| formula | symmetry | system | method | remark | result |
|---|---|---|---|---|---|
| H₄Li₂Mg | P4₁22 | reaction: release_H2 | the RPA on a reaction (on r2SCAN's orbitals) | - | energy to give off H2 by the RPA 0.78 eV per molecule |
| (211)-oriented fluorite-type Cl₂Sr surface | - | - | r2SCAN+rVV10 | - | surface energy 0.45 J/m2 |
| MoSi2-type Al₂Fe | I4/mmm | no spin | r²SCAN | - | theoretical band gap 0.34 eV |
| N₂OSi₂ | Cmc2₁ | - | HSE06 | - | theoretical band gap 6.68 eV |
| (010)-oriented CdPSbSn surface | Cc | - | r2SCAN+rVV10 | - | surface energy 0.65 J/m2 |
| Ca5Si2N6 | C2/m | - | r²SCAN | - | energy of formation -1.35 eV/atom |
| AlInO₃ | P6₃/mmc | gap: G0W0, wavelength: 589, thickness: 500 | r²SCAN | - | theoretical Kane energy of the transition across the least direct gap 3.08 eV |
| AlGaMgS₄ | I-4 | - | r²SCAN | - | volume 22.1 Å³/atom |
| TiTaSi | I4/mmm | - | r²SCAN | - | volume 15.6 Å³/atom |
| AlDy₄Ni | F-43m | - | r²SCAN | 4f moments left out | net moment 0.00 μB/atom |
| GeS₄Si | I-4 | - | derived from ABINIT (r2SCAN) and from the RPA on formation and cohesion (on r2SCAN's orbitals) | - | excess of the RPA's formation energy over the functional's -0.02 eV per atom |
| altaite (PbTe) | - | (100) facet | r2SCAN+rVV10 | - | surface energy 0.36 J/m2 |
| Au₂Pt | P-3m1 | - | r²SCAN | - | shear modulus 36 GPa; Young's modulus 103 GPa |
| MnPd₄ | I4/m | double counting: fixed, kelvin: 600 | r2SCAN+DMFT at 600 K with a fixed double counting | - | magnetic ions' share of the states at the poorer edge of the gap by DMFT, taken as 0 if there is no gap or a wide band sets it 0.00 % |
| (211)-oriented cubic Laves phase Mo₂Zr surface | - | - | r²SCAN | - | surface energy 2.82 J/m2 |
| ClLaNi | R-3m | - | r2SCAN+rVV10 | - | theoretical band gap 0.31 eV |